First-principles data

Within DFT-HSE06, barium at the aluminum position (Ba$_{Al}$) in GaAlSb$_{2}$ (P-4m2, no. 115) (ordered alloy) is found to have a d$_{NN}$(Ba–Sb) at q = +1 of 3.12 angstrom, a displacement of Ba from the lattice site in charge state +1 of 1.27 angstrom, a d$_{NN}$(Ba–Sb) at q = 0 of 3.18 angstrom, a displacement of Ba from the lattice site in charge state 0 of 1.18 angstrom, a d$_{NN}$(Ba–Sb) at q = -1 of 3.16 angstrom and a displacement of Ba from the lattice site in charge state -1 of 1.32 angstrom.